Computed values

compound	space group	case	experiment	method	calculated minimum direct band gap [eV]
ordered In$_{0.5}$Ga$_{0.5}$P$_{0.5}$As$_{0.5}$(11-20) surface	R3m	4.1 Å slab	-	DFT (PBE)	1.865
molybdomenite (lead selenite)	-	(001) surface plane, 6.4 Å slab	bulk PbSeO3 (P21/m): band gap = 3.17 eV	HSE06@PBE	5.102
GaAl$_{5}$N$_{6}$	P31m	-	-	HSE06 hybrid DFT	5.191
ordered Mg$_{0.5}$Zn$_{0.5}$Te(11-20) surface	R3m	8.8 Å slab	-	HSEsol	2.916
wurtzite magnesium oxide(10-10) surface	P6$_{3}$mc	14.3 Å slab	bulk MgO (rock-salt, Fm-3m): band gap = 7.8 eV (approximate)	DFT (PBE)	2.870
2H-SnS2	P-3m1	sheet, 1 layer	bulk SnS2 (CdI2 type (C6), P-3m1): smallest direct gap = 2.88 eV (direct transition, optical absorption)	DFT-LDA	1.667
Pb$_{3}$S$_{2}$Se(11-20) surface	P-3m1	4.2 Å slab	-	PW91	1.849
rhombohedral perovskite cesium germanium chloride	-	-	-	r2SCAN meta-GGA	2.318
In$_{6}$Se$_{3}$Te$_{2}$S	Cm	-	-	PBE+D3(BJ)	0.294
Pb$_{3}$SeTe$_{2}$(10-10) surface	P-3m1	11.6 Å slab	-	DFT (PBEsol)	0.457
AlGaN2	Pca21	-	-	DFT (PBE)	2.848
ordered AlP$_{0.4}$As$_{0.6}$	R3m	-	-	RPBE	2.088